With r²SCAN+U, we obtain for MoNa3O4 in Pmn21 a ρ of 3.07 g cm⁻³ and a decomposition energy (negative if stable) of 59 meV per atom.
Calculations on NbRbO2 in P63/mmc with r²SCAN+rVV10 yield a ρ of 6.50 g cm⁻³, a decomposition energy (negative if stable) of 90 meV per atom and an E_coh of 5.59 eV atom⁻¹.
With DFT (r2SCAN), we obtain for Al5Ni2Zr in I4/mmm a ρ of 4.93 g cm⁻³, a decomposition energy (negative if stable) of 3 meV per atom, an E_coh of 4.74 eV atom⁻¹ and a density of states at the Fermi level of 0.29 per eV per atom.
With DFT (r2SCAN), we obtain for UPtGe in Pnma a ρ of 13.94 g cm⁻³, a decomposition energy (negative if stable) of -97 meV per atom, an E_coh of 5.87 eV atom⁻¹ and a density of states at the Fermi level of 0.56 per eV per atom.
Calculations on CrV3O8 in C2/m with r²SCAN+U yield a ρ of 4.70 g cm⁻³, a decomposition energy (negative if stable) of 35 meV per atom and a density of states at the Fermi level of 0.17 per eV per atom.
Calculations on MgCa4O5 in C2/m with DFT (r2SCAN) yield a ρ of 3.40 g cm⁻³ and an E_coh of 5.53 eV atom⁻¹.
Calculations on Bi2Ca4O7 in P2 with DFT (r2SCAN) yield a ρ of 5.45 g cm⁻³, a decomposition energy (negative if stable) of 90 meV per atom and an E_coh of 4.93 eV atom⁻¹.
Calculations on NaAlTe2 in I4/mcm with r²SCAN+rVV10 yield a ρ of 4.42 g cm⁻³, a decomposition energy (negative if stable) of -5 meV per atom and an E_coh of 3.28 eV atom⁻¹.